r2SCAN run on Y2In2Te (space group R-3m) finished: CIELAB a* − b* = -12.4
PBEsol run on Y3Zr2N4 (space group No. 164), wavelength: 633, thickness: 10 finished: CIELAB a* − b* = -42.9
r2SCAN run on ErFeSi (space group No. 129) finished: CIELAB a* − b* = -0.2
r2SCAN run on Mg4FeRh5 (space group P4/mmm) finished: CIELAB a* − b* = 1.2
r2SCAN run on YCo9Si2 (space group No. 141) finished: CIELAB a* − b* = 2.6
r2SCAN run on PrRe4Si2 (space group No. 65) finished: CIELAB a* − b* = 6.4
r2SCAN run on V6MoMn (space group No. 123) finished: CIELAB a* − b* = -6.5
r2SCAN run on SrLaCuSi3 (space group No. 69) finished: CIELAB a* − b* = -5.5